Formula & Space group & System & Functional & Remark & Result \\
\hline
NbCrCN & #156 & on the lattice of NbWCN & PBE & doubtful & average nearest-neighbor distance ⟨d_NN⟩ 2.172 Å; average Cr-site bond length (6 nearest neighbors) 2.143 Å \\
CaPd5 & P6/mmm & +1.6% biaxial strain in the (0001) plane, other dimensions held & PBEsol & - & average nearest-neighbor distance ⟨d_NN⟩ 2.743 Å; smallest first-neighbour distance of calcium 3.084 Å; distance from calcium to the furthest atom in its first coordination sphere 3.455 Å \\
rhombohedral vanadium(III) oxide & - & +3% shear strain between [0001] and [1-100] & PBEsol & - & average nearest-neighbor distance ⟨d_NN⟩ 1.939 Å; smallest first-neighbour distance of oxygen 1.937 Å; distance from oxygen to the furthest atom in its first coordination sphere 2.037 Å \\
Rb5Cl4I & P4/mmm & on the lattice of Cs5Cl4I & PBE & - & average nearest-neighbor distance ⟨d_NN⟩ 3.519 Å; average distance from the Rb site to its first coordination shell 3.663 Å \\
Hf3NiSi4 & #6 & on the lattice of Ti3NiSi4 & PBEsol & - & average nearest-neighbor distance ⟨d_NN⟩ 2.434 Å; average distance from the Hf site to its first coordination shell 2.682 Å \\
PtSe2 & - & sheet, +2.4% uniaxial strain in its plane, at right angles to a shortest lattice vector & PBEsol & - & average nearest-neighbor distance ⟨d_NN⟩ 2.501 Å; thickness between the outermost atoms 2.556 Å; smallest first-neighbour distance of platinum 2.501 Å; distance from platinum to the furthest atom in its first coordination sphere 2.516 Å; in-plane strain perpendicular to the loading direction -0.663 % \\
Fe5Co3 & Cmmm & +1.5% biaxial strain in the (001) plane, other dimensions held & PBE & - & average nearest-neighbor distance ⟨d_NN⟩ 2.461 Å; smallest first-neighbour distance of iron 2.460 Å; distance from iron to the furthest atom in its first coordination sphere 2.502 Å \\
K5RbS6 & #38 & -4.5% biaxial strain in the (100) plane, other dimensions held & PBE & - & average nearest-neighbor distance ⟨d_NN⟩ 2.634 Å; smallest first-neighbour distance of potassium 3.065 Å; distance from potassium to the furthest atom in its first coordination sphere 3.235 Å \\
Ta2W2Se7Te & P1 & +2.4% uniaxial strain along [001], other dimensions held & r²SCAN+D3(BJ) & - & average nearest-neighbor distance ⟨d_NN⟩ 2.575 Å; smallest first-neighbour distance of selenium 2.547 Å; distance from selenium to the furthest atom in its first coordination sphere 2.615 Å \\
TiMoN & I-4m2 & on the lattice of WMoN & r2SCAN & - & average nearest-neighbor distance ⟨d_NN⟩ 2.085 Å; average Ti-site bond length (3 nearest neighbors) 2.122 Å \\
MgCdSn2O6 & #31 & +1.5% biaxial strain in the (001) plane, other dimensions held & PBEsol & - & average nearest-neighbor distance ⟨d_NN⟩ 2.103 Å; smallest first-neighbour distance of oxygen 2.065 Å; distance from oxygen to the furthest atom in its first coordination sphere 2.453 Å \\
Sr2MgReO6 & #225 & +1.2% shear strain between [001] and [110] & PBE & - & average nearest-neighbor distance ⟨d_NN⟩ 2.120 Å; smallest first-neighbour distance of strontium 2.804 Å; distance from strontium to the furthest atom in its first coordination sphere 2.835 Å \\